Simulation summary

* N dangling bond plus added H (two Si back-bonds) near the Si<sub>3</sub>N<sub>4</sub>/Al<sub>0.25</sub>Ga<sub>0.75</sub>N polar-face interfaces, 1.8 Å from the N-face Al<sub>0.25</sub>Ga<sub>0.75</sub>N (000-1) interface (interface 2) into the amorphous Si<sub>3</sub>N<sub>4</sub>: HSE06 (remark: one site in one model; a lower structure may be missing; the defect moves or rebonds away from this site; not checked against measurements) E<sub>B</sub> for H relative to H_i 5.7 Å into a-Si<sub>3</sub>N<sub>4</sub> (E<sub>F</sub> at Al<sub>0.25</sub>Ga<sub>0.75</sub>N CBM, E<sub>B</sub> > 0 bound) -0.34 eV